Calculated properties

r²SCAN gives NaAuSe (Pmma) a heat of formation of -0.71 eV/atom.

r²SCAN gives Nb2GeAs (P-6m2) a heat of formation of -0.46 eV/atom.

HSE06+D3 gives orthorhombic Na2(NH2)Br (Cmm2, no. 35) a heat of formation of -0.84 eV/atom.

r²SCAN predicts that rhombohedral Ni6Ga7 (R-3, no. 148) has a heat of formation of -0.38 eV/atom.

r²SCAN gives orthorhombic SrCaRh2Si4 (Amm2, no. 38) a heat of formation of -0.74 eV/atom.

r²SCAN gives tetragonal Sr4As2O (I4/mmm, no. 139) a heat of formation of -1.85 eV/atom.

r2SCAN+D4 predicts that monoclinic AsOBr (P2_1/c, no. 14) has a heat of formation of -0.93 eV/atom.

r²SCAN gives tetragonal LiMgIn5 (P4/mmm, no. 123) a heat of formation of -0.11 eV/atom.